Q: What does r2SCAN+rVV10 give for the etch step (*Ge)(*GeCl)(*Si)SiCl + HCl(g) → (*Ge)(*GeCl)SiCl2 + *SiH (HCl breaking the Si-Si back bond) on (100)-(2×1) Si0.5Ge0.5 with one Cl on each dimer atom (1.22 nm² cell) (remark: one random arrangement of the alloy)?
A: The ZPE correction to Ea (from the adsorbed state) is -0.06 eV, the ZPE correction to ETS (referenced to separated reactants) is -0.03 eV, the zero-point correction to the adsorption energy before reaction is 0.03 eV and the ΔZPE of reaction (separated reactants → product) is 0.06 eV.

Q: What does r2SCAN+rVV10 give for the reaction O-GaMe2* → O-Ga(CH2)* + CH4 (hydrogen transfer between ligands; following O-H* + GaMe3 → O-GaMe2* + CH4; the grafted Ga is bonded to one O and one OH of the surface) on α-cristobalite SiO2(101) with 4.9 single silanols per nm² (1.63 nm² cell)?
A: The zero-point vibrational energy correction to the barrier height is -0.19 eV.

Task: estimate the r2SCAN+rVV10 result for the etch step (*Si)2SiF2 + HF(g) → (*Si)SiF3 + *SiH (HF breaking the Si-Si back bond; once the site has reacted with 1 HF) on Si(111) terminated with one H per outermost Si atom (1.15 nm² cell).
Answer: ZPE correction to Ea (from the adsorbed state) -0.12 eV, ZPE correction to ETS (referenced to separated reactants) -0.06 eV, zero-point correction to the adsorption energy before reaction 0.06 eV and ΔZPE of reaction (separated reactants → product) 0.04 eV